- m-ZrO$_{2}$($\bar{1}$11) hydroxylated with 4.5 bridging OH nm⁻², HfCl4 adsorbed on a full inhibitor layer of butanethiol (bound by BuSH + OH* → C4H9S* + H2O; 3.0 per nm²), less one molecule per cell,, 1.33 nm² cell: r²SCAN+rVV10 minimum Cl(molecule)–Zr(surface) distance 2.68 Å, d$_{min}$(Hf_molecule–S_inhibitor) 2.57 Å, minimum Hf(molecule)–O(surface) distance 2.12 Å, vertical position of the precursor's Hf atom relative to the topmost non-hydrogen atom of the unperturbed layer, positive above -2.8 Å, net Bader charge of the adsorbed molecule -0.18 e
- interstitial F in a stack of monoclinic HfO2(001) between Ti3AlC(001) electrodes, 2.0 Å from the electrode's outer plane at interface 1, 7.5×10¹³ per cm²: LAK (remark: one site in one model; only its sign was checked against measurements) change in n-type Schottky barrier height, ΔSBH_n (positive with rising EWF) 0.03 eV
- theta-alumina, Si$_\text{Al}$-H$_\text{i}$ complex, in its lowest form at each charge: r2SCAN (remark: the pair may not be bound; not checked against measurements) charge-state +2 relaxation volume, Fermi level pinned to the valence band edge 1.3 Å3, relaxation volume for q = +2, E$_{F}$ at the CBM 15.7 Å3, ∂E^f/∂ε$_{biax}$, (001) plane, tensile ε > 0, q = +2, E$_{F}$ = VBM -53 meV/%, dE^f/dε under [100] uniaxial tension, charge state +2, E$_{F}$ = E$_{V}$ -32 meV/%
- Re2C (P63/mmc): r²SCAN + Boltzmann transport (remark: this method missed its lab check) electron mean free path λ along a at 295 K, from the ρλ product and the phonon-limited resistivity 14.6 nm, c-axis electron mean free path at 295 K, ρλ/ρ$_{ph}$ 15.4 nm, current-weighted average electronic mean free path in the a direction at 295 K 14.9 nm, current-weighted electron mean free path along the c axis at 295 K 16.2 nm
- non-crystalline In–Ga–Zn oxide with [In]:[Ga]:[Zn] = 3:1:1, O atom (neighbours In at 2.03 Å (which has 4 O), In at 2.08 Å (4 O), In at 2.16 Å (6 O); 3.47 Å from the defect) at an O vacancy (charge +1; the missing O was bonded to 3 In and 1 Ga; nearest metals Ga at 1.7 Å, In at 2.2 Å, In at 2.5 Å, In at 2.9 Å and In at 3.4 Å): HSE06 on r²SCAN geometries (remark: a learned potential made the glass; this form is never the stable one in HSE06) atomic s spin population ρ$_{s}$ in the PAW sphere 0.006 electrons, α minus β p-electron population in the atom's PAW sphere 0.062 electrons
- a-SiO$_{2}$ functionalized with OH at 4.1 groups/nm², surface O atom (bonded to Si; accepting an H bond from N, accepting an H bond from O; 0.4 Å below the adsorbate-free surface's top heavy atom) beside reacted Al(NMe2)3 (turned into C6H20AlN3 (with H2 from the slab, on O)), coverage 0.69 per nm²: PBEsol ΔSCF on r²SCAN+rVV10 geometries (remark: its lab check passed, but had no case like this; one small patch, and a learned potential made the glass; the surface is metastable, as it has a lower form; other products may be lower) O 1s core-level binding energy (CLBE, from the surface's pre-adsorption vacuum level, aligned to one measured peak) 535.78 eV, O 1s chemical shift referenced to the substrate's own O 1s line -2.38 eV
- amorphous oxide of In and Ga in the atomic ratio 1:1, O atom (bonded to 2 In and 1 Ga at 1.93 to 2.18 Å), defect-free, quenched sample 1: r²SCAN with semicore states (remark: such values missed their lab check; a learned potential made the glass) electric quadrupole coupling constant C_Q of the O-17 nucleus 4.31 MHz
- bare Si(100), with buckled dimers (p(2×2)), surface Si atom (bonded to 3 Si, and to C of the adsorbate; 0.2 Å below the adsorbate-free surface's top heavy atom) beside reacted GaEt3 (split into C4H10Ga (on Si) and C2H5 (on Si)), coverage 0.85 per nm²: r²SCAN+rVV10 (remark: other products may be lower) minimum bond distance r$_{min}$(Si–Si) 2.38 Å, largest bond length d(Si–Si) 2.42 Å, bond length between surface Si and adsorbate C 1.89 Å
- gaseous HfF(NMe2), name: (dimethylamido)fluorohafnium: ωB97M-V//ωB97X-D3(BJ) ground-state spin multiplicity (2S + 1) 1
- non-crystalline In–Ga–Zn oxide with [In]:[Ga]:[Zn] = 2:2:1, Ga atom (bonded to 4 O at 1.80 to 1.89 Å), defect-free, quenched sample 3: r2SCAN (remark: such values missed their lab check; a learned potential made the glass) C_Q (e²qQ/h) of ⁷¹Ga 19.9 MHz, asymmetry η$_{Q}$ of the quadrupole coupling tensor 0.54
- clean monoclinic HfO$_{2}$($\bar{1}$11) surface, N atom (bonded to H and 2 Si, and to Hf of the surface) of intact adsorbed SiMe3(NHSiMe3), coverage 0.76 per nm²: r²SCAN on r²SCAN+rVV10 geometries (remark: at best metastable, as a reacted form is lower) Bader effective charge of nitrogen in the ground state -1.97 e, Bader charge of N with the core hole (hole charge included) -1.58 e, core-hole-induced increase in the adsorbate's Bader electron count (overestimates CT) 0.16
- *IrF$_{3}$ → *IrF$_{2}$ + *F over Ir(111): rev-vdW-DF2 (remark: this method puts whole depositions too far uphill) reaction energy at infinite separation of the adsorbed species 0.24 eV